At the DFT-LDA level, an isolated sheet of GaGeTe (space group #166) (1 layer thick) shows an E_vac − E_VBM of 5.19 eV.
According to AM05, the (10-10) surface of L11 NiCu (space group R-3m) (3.6 Å film) has a density of states within about 0.2 eV of the Fermi energy of 1.395 states/eV per atom, a spin polarization near the Fermi level of -68.79 % and a highest spin moment of any atom of 0.592 μ_B.
According to GGA-PBE, HgZn7S8 (space group #6) has an average distance between S and its 4 nearest neighbours of 2.390 angstrom.
According to r2SCAN+D3(BJ), a sheet of SnGeS4 (space group I41/a) (2 layers) (remark: doubtful) has a harmonic mean of the directional hole effective masses of 0.758 m_e.
At the DFT-LDA level, substitutional cadmium on the indium site (Cd_In) in InAlCO (space group #156) (1 of 9 replaced) (remark: doubtful) shows a density of states within about 0.4 eV of the Fermi energy of 0.157 states/eV per atom.
At the PET-OMat-S (machine-learned potential) level, a (11-20) slab of Al4P2AsSb (space group #160) (t_film = 8.1 Å) shows a specific surface energy of 0.62 J m-2.
According to GGA-PBE, SiC3 (space group P-4m2) has a volume per atom of 8.1 Å³ per atom.
According to GGA-PBE, the (001) surface of SnOS (space group P213) (11.5 Å film) has an E_vac − E_VBM of 6.20 eV.